1. Mg₂HgO₃ (Cmcm): DFT-HSE06 calculated energy band gap 0.00 eV
2. Ba₃SrZnAu (Pmm2): MACE-MPA-0 (machine-learned potential) bulk modulus B 19 GPa
3. NaCaBN₂ (I4̄m2): DFT-r2SCAN (remark: doubtful) hole conductivity effective mass (directional harmonic mean) 3.960 m_e
4. VZr₂Se₆ (P3̄1m): HSE06+D3(BJ) (remark: doubtful: the run may have ended in a false, metastable or unconverged electronic or spin state) DOS within ~0.4 eV of EF 0.264 states/eV per atom, spin polarization around the Fermi energy 43.46 %, largest atomic spin magnetic moment 1.738 Bohr magnetons
5. hexagonal zirconium(II) oxide (P6̄2m): DFT-r2SCAN calculated energy band gap 0.00 eV
6. SrPb₂Bi (P4/mmm): WC (remark: doubtful) mean Fermi velocity ⟨vF⟩ 6.292 10⁵ m/s
7. Cu₂Bi₂O₂SSe (P4mm), ε_[001] = -2.4%, uniaxial: MACE-MPA-0+D3(BJ) (machine-learned potential) (remark: without LO-TO splitting) top zone-centre optical mode 411 cm⁻¹
8. V₅Si (Cmmm), pressure: 1.5 GPa: PBEsol+DMFT maximum dynamically screened moment of a d shell in the paramagnetic state 0.348 Bohr magnetons, highest instantaneous on-site magnetic moment of the d electrons 1.893 Bohr magnetons, m*/m_band 1.298